## AlCr8Ti3 (R3m, #160)
r2SCAN meta-GGA results
interband ε2 (3 eV): 20
interband ε2 (5 eV): 11